Simulation summary

LiScS2 (space group P3m1), +2% biaxial strain in the (0001) plane
functional: vdW-DF
calculated direct gap Eg,dir: 1.652 eV

ZrSSe, sheet, -0.8% biaxial strain in its plane
functional: PBEsol
ionization energy: 5.68 eV

InAlN2 (space group R-3m), +1% biaxial strain in the (0001) plane, other dimensions held
functional: CHGNet 0.3.0+D3(BJ) (machine-learned potential)
energy relative to the unstrained structure: 3.034 meV atom⁻¹
mean in-plane stress σ∥ (positive = tensile): 4.692 GPa

ReSSe, sheet, on the lattice of WSSe
functional: LDA
DOS within ~0.2 eV of EF: 1.041 states/eV per atom